* freestanding (011)-oriented monoclinic HfO2 (P21/c) thin film with a thickness of 8 cation layers, at -1.5% biaxial strain, bare: r²SCAN+rVV10 (remark: not checked against measurements) bulk in-plane stress parallel to the 5.01 Å cell axis at the film's strain (negative if compressive) -5.03 GPa, in-plane normal stress of the equally strained bulk transverse to the 5.01 Å lattice vector (positive in tension) -5.71 GPa, absolute in-plane shear stress of the equally strained bulk along the 5.01 Å lattice vector 0.78 GPa, surface stress component parallel to the 5.01 Å lattice vector (positive = tensile) 0.03 N/m, surface stress τ transverse to the 5.01 Å unit-cell edge (τ > 0 tensile) 5.28 N/m, shear surface stress abs(f12) (axis 1 along the 5.01 Å lattice vector) 0.94 N/m
* T-phase (P42/nmc) ZrO2 (001) film with 6 layers of metal ions and vacuum on both sides, indexed on a 3.6 × 3.6 × 5.2 Å cell, at -1.5% biaxial strain, bare: r²SCAN+rVV10 (remark: not checked against measurements) bulk in-plane stress parallel to the 5.01 Å cell axis at the film's strain (negative if compressive) -9.18 GPa, in-plane normal stress of the equally strained bulk transverse to the 5.01 Å lattice vector (positive in tension) -9.18 GPa, absolute in-plane shear stress of the equally strained bulk along the 5.01 Å lattice vector 0.04 GPa, surface stress component parallel to the 5.01 Å lattice vector (positive = tensile) 2.79 N/m, surface stress τ transverse to the 5.01 Å unit-cell edge (τ > 0 tensile) 2.79 N/m, shear surface stress abs(f12) (axis 1 along the 5.01 Å lattice vector) 5.78 N/m